First-principles data

Compound; Space group; System; lab value; Theory; Remark; Heat of formation [eV/atom]
AlGaBr6; Fm-3m; -; -; LAK; -; -0.8
In2Te3 (diindium tritelluride); Fddd; -; In2Te3 (F-43m): formation enthalpy -47 kcal/mol (298 K); PET-OMat-S (machine-learned potential); -; -0.2
MoSn3Se8; P-3m1; -; -; DFT-HSE06; doubtful: it includes the strain energy of another functional's geometry; -0.3
Rb3KIn4P4H4; R3m; -; -; DFT-PBEsol; -; -0.3
AlNb2Mo; P4/mmm; -; -; PET-OMat-S (machine-learned potential); -; -0.2
EuIr4Rh4Co4; I4/mmm; -; -; PBE+U; -; 0.1
BiAlO3; R-3c; -; -; MACE-MPA-0+D3(BJ) (machine-learned potential); -; -2.3
HgMoIr2; P4/mmm; -; -; DFT-HSE06; -; 0.0
SrPbZr3O8; Cm; -; -; DFT-HSE06; -; -3.1
Rb2CaMgBi2; P-4m2; -; -; DFT-HSE06; -; -0.7
C14H4F6N4; P-1; -; -; HSE06+D3(BJ); -; -0.4
MgAu2In; Fm-3m; -; -; revTPSS; -; -0.4
PbSn2HgSe4; Imma; Imma order with 46% unlike pairs; -; PET-OMat-S (machine-learned potential); -; -0.4
Mo2ZnC; R3m; -; -; PET-OMAD-S (machine-learned potential); -; -0.1
NbCu6Al5; Cmmm; -; -; DFT-PBEsol; doubtful: it relaxed to a cell whose proportions differ from the given one's by over 8%; -0.2
Ni2MoGe2Si4; C222; -; -; DFT-PBEsol; -; 0.0